Simulation summary

crystal	case	theory	remark	result
bare tetragonal SrTiO3(001), TiO2-ended	ordered monolayer of the sulfonic acid C18H38O3S (R-SO3H → RSO3* + H*, R = octadecyl, H* on a surface anion), areal density 2.2 nm⁻², 2-molecule supercell	r2SCAN+rVV10 on rev-vdW-DF2 geometries	this kind of calculation missed its lab check; such changes were mostly too negative	vacuum level shift ΔE_vac on coating, excluding band bending -0.06 eV
bare (0001)-oriented cobalt surface	ordered monolayer of the phosphonic acid C18H39O3P (R-PO(OH)2 → RPO3H* + ½ H2, R = octadecyl), areal density 4.76 nm⁻², 1-molecule supercell	optB88-vdW on rev-vdW-DF2 geometries	this kind of calculation missed its lab check; such changes were mostly too negative; noisy by about 0.05 eV	ΔWF upon coating -1.58 eV
bare (111)-oriented aluminum surface	ordered monolayer of the carboxylic acid C9H18O2 (R-COOH → RCOO* + ½ H2, R = octyl), areal density 3.63 nm⁻², 1-molecule supercell	BEEF-vdW on rev-vdW-DF2 geometries	this kind of calculation missed its lab check; such changes were mostly too negative; a thicker slab binds a little more weakly	ΔWF upon coating -1.43 eV
pristine RuO2(110)	ordered monolayer of the sulfonic acid C8H18O3S (R-SO3H → RSO3* + H*, R = octyl, H* on a surface anion), areal density 2.55 nm⁻², 1-molecule supercell	optB88-vdW on rev-vdW-DF2 geometries	this kind of calculation missed its lab check; r2SCAN+rVV10's magnetism here may be an artefact; such changes were mostly too negative; noisy by about 0.05 eV; without spin, though the layer may be magnetic	ΔWF upon coating -1.09 eV
bare (111)-oriented iridium surface	ordered monolayer of the phosphonic acid C8H19O3P (R-PO(OH)2 → RPO3* + H2, R = octyl), areal density 5.24 nm⁻², 1-molecule supercell	BEEF-vdW on rev-vdW-DF2 geometries	this kind of calculation missed its lab check; such changes were mostly too negative	ΔWF upon coating -1.83 eV
pristine AlN(10-10)	ordered monolayer of the thiol C7H8S (R-SH → RS* + H*, R = benzyl, H* on a surface anion), areal density 3.24 nm⁻², 1-molecule supercell	r2SCAN+rVV10 on rev-vdW-DF2 geometries	this kind of calculation missed its lab check; such changes were mostly too negative	vacuum level shift ΔE_vac on coating, excluding band bending -0.70 eV
hydroxylated wurtzite ZnO(0001), with 5.6 bridging OH per nm²	ordered monolayer of the silanetriol C18H40O3Si (O-H* + R-Si(OH)3 → O-Si(OH)2R* + H2O, R = octadecyl), 3.7 molecules per nm², 2 per cell	BEEF-vdW on rev-vdW-DF2 geometries	this kind of calculation missed its lab check; the polar slab has an unscreened field; such changes were mostly too negative; the silanes aren't cross-linked; protons moved, so the layer isn't quite the equation's product; includes a rearrangement of the surface	vacuum level shift ΔE_vac on coating, excluding band bending 2.14 eV
bare RuAl(110)	ordered monolayer of the phosphonic acid C6H6F9O3P (R-PO(OH)2 → RPO3H* + ½ H2, R = 1H,1H,2H,2H-perfluorohexyl), 3.19 molecules per nm², 2 per cell	BEEF-vdW on rev-vdW-DF2 geometries	this kind of calculation missed its lab check; r2SCAN+rVV10's magnetism here may be an artefact; such changes were mostly too negative	ΔWF upon coating -0.08 eV
bare (111)-oriented nickel surface	ordered monolayer of the amine C8H19N (R-NH2 → RNH2*, R = octyl), areal density 4.81 nm⁻², 1-molecule supercell	BEEF-vdW on rev-vdW-DF2 geometries	this kind of calculation missed its lab check; such changes were mostly too negative	ΔWF upon coating -3.06 eV
β-Mo2N, clean (001) surface	ordered monolayer of the phosphonic acid C6H7O3P (R-PO(OH)2 → RPO3H* + ½ H2, R = phenyl), areal density 3.69 nm⁻², 2-molecule supercell	BEEF-vdW on rev-vdW-DF2 geometries	this kind of calculation missed its lab check; r2SCAN+rVV10's magnetism here may be an artefact; such changes were mostly too negative; protons moved, so the layer isn't quite the equation's product	ΔWF upon coating -1.10 eV
bare Pt(111)	ordered monolayer of the thiol C6H5F9S (R-SH → RS* + ½ H2, R = 1H,1H,2H,2H-perfluorohexyl), 2.5 molecules per nm², 1 per cell	optB88-vdW on rev-vdW-DF2 geometries	this kind of calculation missed its lab check; such changes were mostly too negative; noisy by about 0.05 eV	ΔWF upon coating -0.72 eV
bare TiO2(110) in the rutile structure	ordered monolayer of the carboxylic acid C7H5F9O2 (R-COOH → RCOO* + H*, R = 1H,1H,2H,2H-perfluorohexyl, H* on a surface anion), areal density 3.49 nm⁻², 2-molecule supercell	BEEF-vdW on rev-vdW-DF2 geometries	this kind of calculation missed its lab check; sensitive to the slab's thickness; such changes were mostly too negative; protons moved, so the layer isn't quite the equation's product	vacuum level shift ΔE_vac on coating, excluding band bending 0.29 eV
H-terminated (111) face of diamond, one H on every top C atom	ordered monolayer of the alkyne C14H26 (C-H* + R-C≡CH → C-CH=CHR*, R = dodecyl), areal density 3.65 nm⁻², 1-molecule supercell	r2SCAN+rVV10 on rev-vdW-DF2 geometries	this kind of calculation missed its lab check; such changes were mostly too negative	vacuum level shift ΔE_vac on coating, excluding band bending -0.43 eV
β-Ga2O3, clean (010) surface	ordered monolayer of the amine C4H11N (R-NH2 → RNH2*, R = butyl), areal density 1.46 nm⁻², 1-molecule supercell	BEEF-vdW on rev-vdW-DF2 geometries	this kind of calculation missed its lab check; such changes were mostly too negative	vacuum level shift ΔE_vac on coating, excluding band bending -1.15 eV
pristine tetragonal W2N (001), isostructural with β-Mo2N	ordered monolayer of the amine C12H27N (R-NH2 → RNH2*, R = dodecyl), areal density 3.64 nm⁻², 2-molecule supercell	rev-vdW-DF2	this kind of calculation missed its lab check; such changes were mostly too negative	ΔWF upon coating -2.23 eV
bare α-Al2O3(1-102)	ordered monolayer of the phosphonic acid C12H27O3P (R-PO(OH)2 → RPO3H* + H*, R = dodecyl, H* on a surface anion), 4.11 molecules per nm², 1 per cell	rev-vdW-DF2	this kind of calculation missed its lab check; such changes were mostly too negative	vacuum level shift ΔE_vac on coating, excluding band bending -1.14 eV
bare MgO(100)	ordered monolayer of the amine C18H39N (R-NH2 → RNH2*, R = octadecyl), 3.25 molecules per nm², 2 per cell	BEEF-vdW on rev-vdW-DF2 geometries	this kind of calculation missed its lab check; such changes were mostly too negative	vacuum level shift ΔE_vac on coating, excluding band bending -1.26 eV
bare (110)-oriented tantalum surface	ordered monolayer of the carboxylic acid C12H24O2 (R-COOH → RCOO* + ½ H2, R = undecyl), areal density 3.72 nm⁻², 2-molecule supercell	rev-vdW-DF2	this kind of calculation missed its lab check; such changes were mostly too negative; a carboxylate has bent over, and binds through its carbon too	ΔWF upon coating -1.27 eV
pristine NiAl(110)	ordered monolayer of the thiol C8H18S (R-SH → RS* + ½ H2, R = octyl), areal density 4.33 nm⁻², 1-molecule supercell	optB88-vdW on rev-vdW-DF2 geometries	this kind of calculation missed its lab check; such changes were mostly too negative; noisy by about 0.05 eV	ΔWF upon coating -1.27 eV
pristine TiC(100)	ordered monolayer of the amine C8H19N (R-NH2 → RNH2*, R = octyl), areal density 5.36 nm⁻², 1-molecule supercell	optB88-vdW on rev-vdW-DF2 geometries	this kind of calculation missed its lab check; such changes were mostly too negative; noisy by about 0.05 eV	ΔWF upon coating -2.59 eV
bare Cu(100)	ordered monolayer of the thiol C7H8S (R-SH → RS* + ½ H2, R = benzyl), 5.26 molecules per nm², 2 per cell	r2SCAN+rVV10 on rev-vdW-DF2 geometries	this kind of calculation missed its lab check; without the metal adatoms that real thiolates bind; such changes were mostly too negative	ΔWF upon coating -1.21 eV
pristine (001) facet of monoclinic-phase WO3	ordered monolayer of the carboxylic acid C7H5F9O2 (R-COOH → RCOO* + H*, R = 1H,1H,2H,2H-perfluorohexyl, H* on a surface anion), areal density 1.84 nm⁻², 1-molecule supercell	BEEF-vdW on rev-vdW-DF2 geometries	this kind of calculation missed its lab check; such changes were mostly too negative; protons moved, so the layer isn't quite the equation's product	vacuum level shift ΔE_vac on coating, excluding band bending -1.06 eV
pristine (-111) facet of monoclinic-phase ZrO2	ordered monolayer of the carboxylic acid C8H8O2 (R-COOH → RCOO* + H*, R = benzyl, H* on a surface anion), areal density 4.51 nm⁻², 2-molecule supercell	rev-vdW-DF2	this kind of calculation missed its lab check; such changes were mostly too negative	vacuum level shift ΔE_vac on coating, excluding band bending -0.77 eV
(111) face of Ge with one Ge–H bond per top-layer atom	ordered monolayer of the alkene C12H7F17 (Ge-H* + R-CH=CH2 → Ge-CH2CH2R*, R = 1H,1H,2H,2H-perfluorodecyl), areal density 2.89 nm⁻², 2-molecule supercell	optB88-vdW on rev-vdW-DF2 geometries	this kind of calculation missed its lab check; such changes were mostly too negative	vacuum level shift ΔE_vac on coating, excluding band bending 0.56 eV
bare GeO2(110) in the rutile structure	ordered monolayer of the thiol C8H18S (R-SH → RS* + H*, R = octyl, H* on a surface anion), areal density 4.2 nm⁻², 3-molecule supercell	r2SCAN+rVV10 on rev-vdW-DF2 geometries	this kind of calculation missed its lab check; sensitive to the slab's thickness; such changes were mostly too negative; not every molecule is bonded to the surface; protons moved, so the layer isn't quite the equation's product	vacuum level shift ΔE_vac on coating, excluding band bending -1.74 eV
pristine GaN(10-10)	ordered monolayer of the phosphonic acid C2H7O3P (R-PO(OH)2 → RPO3H* + H*, R = ethyl, H* on a surface anion), areal density 2.43 nm⁻², 2-molecule supercell	BEEF-vdW on rev-vdW-DF2 geometries	this kind of calculation missed its lab check; such changes were mostly too negative; protons moved, so the layer isn't quite the equation's product	vacuum level shift ΔE_vac on coating, excluding band bending 0.62 eV
hydroxylated monoclinic HfO2(001), with 7.6 bridging OH per nm²	ordered monolayer of the aminosilane C16H37NSi (O-H* + R-SiMe2(NMe2) → O-SiMe2R* + HNMe2, R = dodecyl), 2.53 molecules per nm², 2 per cell	rev-vdW-DF2	this kind of calculation missed its lab check; such changes were mostly too negative	vacuum level shift ΔE_vac on coating, excluding band bending -0.34 eV
bare Ru(0001)	ordered monolayer of the phosphonic acid C10H6F17O3P (R-PO(OH)2 → RPO3H* + ½ H2, R = 1H,1H,2H,2H-perfluorodecyl), 2.27 molecules per nm², 1 per cell	optB88-vdW on rev-vdW-DF2 geometries	this kind of calculation missed its lab check; such changes were mostly too negative; noisy by about 0.05 eV	ΔWF upon coating -0.71 eV
bare (110)-oriented molybdenum surface	ordered monolayer of the thiol C7H8S (R-SH → RS* + ½ H2, R = benzyl), areal density 4.77 nm⁻², 2-molecule supercell	optB88-vdW on rev-vdW-DF2 geometries	this kind of calculation missed its lab check; such changes were mostly too negative; noisy by about 0.05 eV	ΔWF upon coating -1.60 eV